fluorinated monoclinic HfO2(-111) with a surface F density of 18.3 × 10¹⁴ cm⁻², surface Hf atom (bonded to 4 O and 4 F; 2.4 Å below the adsorbate-free surface's top heavy atom; one of 3 alike) beside intact adsorbed SiMe3(NMe2), adsorbate coverage of 0.76 per nm² by r2SCAN+rVV10 (remark: the surface is metastable, as it has a lower form; a bond of the surface opens) → minimum bond distance r_min(Hf–O) 2.03 Å, d_max(Hf–O) 2.17 Å, minimum bond distance r_min(Hf–F) 2.07 Å, d_max(Hf–F) 2.27 Å